Simulation summary

Calculations on Li6AlAs3 in P63/m, hexagonal (temperature: 300) with Boltzmann equation in PET-MAD, on a structure that the potential relaxed and DFT didn't yield an avg. phonon linewidth/frequency (300 K, BTE, ML potential) of 12.83 %. Calculations on BaGeO3 in P63cm, hexagonal (temperature: 300) with r2SCAN yield a lattice thermal conductivity along the most conductive direction at room temperature (BTE, r2SCAN) of 14.74 W m⁻¹ K⁻¹, a four-phonon scattering fraction for heat-carrying modes at room temperature from the Boltzmann transport equation with r2SCAN of 9.3 %, a phonon mean free path at 50% cumulative lattice thermal conductivity at room temperature (BTE, r2SCAN) of 14.8 nm and a r2SCAN BTE lattice thermal conductivity along c at room temperature of 14.74 W m⁻¹ K⁻¹. With PBEsol, of the electrons alone, at long wavelengths, we obtain for Hf7SnO16 in I-4m2 a n of 2.278 and a birefringence Δn of 0.072. With r2SCANh, we obtain for Li5Sc4TiIr4TlSn5 in I-4 a clamped-ion dielectric permittivity ε(∞) of 17.77, a frequency of the softest optical mode at the Brillouin-zone center of 78 1/cm and a highest zone-centre vibrational frequency including the LO shift of 413 1/cm. With HSE06, we obtain for AgBi3O6 in P21/c, monoclinic a calculated band gap E_g of 2.51 eV. With r2SCAN, we obtain for SnNb2O6 in Pmm2 a magnetic moment per atom of 0.00 μB/atom. Calculations on NaCuGe2Te3 in P63mc, hexagonal with HSEsol yield a calculated E_g (direct) of 1.27 eV, a calculated SOC-corrected band gap of 0.95 eV, a theoretical density of 5.76 g/cm3 and an energy above the convex hull of competing phases of 65 meV/atom. Calculations on MgBe4S5 in P21, monoclinic (temperature: 300) with r2SCAN+rVV10 yield a r2SCAN BTE lattice thermal conductivity along c at room temperature of 26.62 W m⁻¹ K⁻¹. Calculations on TlNdS2 in R-3m, rhombohedral with HSE06 (remark: 4f levels left out) yield a calculated band gap E_g of 2.17 eV. With r2SCAN, we obtain for Ti3Fe2Ru in P-3m1, trigonal a calculated band gap E_g of 0.00 eV. Calculations on SrLa2O4 in Pnma, orthorhombic with r2SCAN yield a static dielectric constant ε_0 of 28.8. Calculations on Rb4BeP2 in R-3m, rhombohedral with r2SCAN+rVV10 yield a cell volume per atom of 35.4 Å3/atom. With r2SCAN, we obtain for Co3Ni2Pt in Cmmm, orthorhombic a highest magnetic moment on any atom of 2.07 μB, a saturation magnetisation μ_0M_s of 1.28 T, a magnitude of the spin polarization at the Fermi level of 55 % and an energetic preference for ferromagnetism over the lowest-lying alternative ordering of 128 meV per magnetic atom. With r2SCAN+U, we obtain for Ba2U2O7 in Imma a formation enthalpy of -3.54 eV atom⁻¹. When Ba2U2O7 (phase not stated) is measured, the formation enthalpy is -3740 kJ/mol (298.15 K, solution calorimetry). With r2SCAN, we obtain for Rb12WO6 in R-3, rhombohedral a cell volume per atom of 44.1 Å3/atom. Calculations on BaCu2O4 in I41/a, tetragonal (temperature: 300) with r2SCAN yield a lattice thermal conductivity along the most conductive direction at room temperature (BTE, r2SCAN) of 7.92 W m⁻¹ K⁻¹, a direction-averaged phonon thermal conductivity of the isotopically pure crystal at room temperature from the Boltzmann transport equation with r2SCAN of 7.58 W m⁻¹ K⁻¹, a four-phonon scattering fraction for heat-carrying modes at room temperature from the Boltzmann transport equation with r2SCAN of 5.4 %, a phonon mean free path at 50% cumulative lattice thermal conductivity at room temperature (BTE, r2SCAN) of 50.0 nm, a κ_lat along the a axis at room temperature from the phonon Boltzmann equation in r2SCAN of 7.92 W m⁻¹ K⁻¹ and a component of the lattice thermal conductivity tensor along b at room temperature (DFT-r2SCAN, BTE) of 7.92 W m⁻¹ K⁻¹. Calculations on ZnSnO2 in P42/m with r2SCAN+rVV10 yield a B_0 of 71 GPa. With r2SCAN, we obtain for ZnGeF6 in Fm-3m, cubic a theoretical density of 3.78 g/cm3, an energy above the convex hull of competing phases of 29 meV/atom and a cohesive energy of the solid of 3.92 eV atom⁻¹. With optB86b-vdW, we obtain for BaScSb2 in P21/c, monoclinic a theoretical density of 5.33 g/cm3, an energy above the convex hull of competing phases of 39 meV/atom and an electronic DOS g(E_F) of 0.22 per eV per atom. With r2SCAN, we obtain for 3R-CuGaO2 a mean linear thermal expansion coefficient at room temperature within the full quasi-harmonic approximation (r2SCAN) of 7.0 ppm/K, a proportion of the positive part of the thermal expansion coefficient α at room temperature cancelled by phonons with Grüneisen parameter γ < 0, from the r2SCAN functional of 1 % and a r2SCAN-calculated κ_ph/CLTE at room temperature of 4.32 MW/m. Calculations on LiAgB2S4 in I-4, tetragonal (carriers: holes, per-atom: 0.1) with r2SCAN yield a r2SCAN T_c for p-type doping of 0.1 holes per atom of 1.0 K, a superconducting T_c from an anisotropic r2SCAN calculation at a hole concentration of 0.1 per atom of 1.1 K, a λ (r2SCAN, 0.1 holes/atom) of 0.50 and an ω_log (r2SCAN, 0.1 holes/atom) of 9.3 meV. Calculations on TiO(SeO3) in Pc, monoclinic with r2SCAN+rVV10 yield a formation enthalpy of -2.03 eV atom⁻¹. With r2SCAN, we obtain for the (10-1) facet of CsHgGaTe3 in C2/c, monoclinic (remark: perhaps lowered by a distortion) a surface energy γ of 0.26 J/m2. Calculations on CdZn2Ge3As2P4 in Fdd2 with r2SCAN yield a cell volume per atom of 21.6 Å3/atom.